orthorhombic PH2F3 (space group Cmc21, no. 36) by r2SCAN+rVV10 -> n-type DOS effective mass 2.8 mₑ, Nc at 300 K 1.2e+20 cm^-3, energy difference between the first and second conduction bands 0.25 eV, mh 2.9 mₑ, density of states effective mass of holes 2.8 mₑ, valence-band effective DOS at 300 K 1.1e+20 cm^-3
monoclinic Sr3Ga2P4 (space group C2/c, no. 15) by DFT (r2SCAN) -> n-type DOS effective mass 0.87 mₑ, Nc at 300 K 2e+19 cm^-3, energy difference between the first and second conduction bands 0.05 eV, mh 0.45 mₑ, density of states effective mass of holes 0.51 mₑ, valence-band effective DOS at 300 K 9.3e+18 cm^-3
orthorhombic BaAg2HfSe4 (space group I222, no. 23) by r2SCAN+rVV10 -> n-type DOS effective mass 0.94 mₑ, Nc at 300 K 2.3e+19 cm^-3, energy difference between the first and second conduction bands 0.39 eV, mh 0.36 mₑ, density of states effective mass of holes 0.36 mₑ, valence-band effective DOS at 300 K 5.3e+18 cm^-3
triclinic C16H30Si2 (space group P-1, no. 2) by r2SCAN+rVV10 -> n-type DOS effective mass 15 mₑ, Nc at 300 K 1.5e+21 cm^-3, energy difference between the first and second conduction bands 0.52 eV, mh 5.6 mₑ, density of states effective mass of holes 4.9 mₑ, valence-band effective DOS at 300 K 2.7e+20 cm^-3